Calculated properties

Formula	Case	Method	Remark	Energy change on ligand uptake [eV]
fluorinated monoclinic ZrO2(-111), with 18.0 F per nm²	reaction Zr(OiPr)3* + F* + iPrOH(g) → Zr(OiPr)4* + HF(g) at a top Zr atom (originally bonded to 6 F; already out on the surface, 6.4 Å from its lattice site), in a rebuilt form of the surface, 1.33 nm² cell	ωB97M-V//r2SCAN+rVV10	not checked against measurements; includes a rearrangement of the surface; the surface has many rebuilt forms, and lower ones may exist; the surface is metastable, as it has a lower form	0.07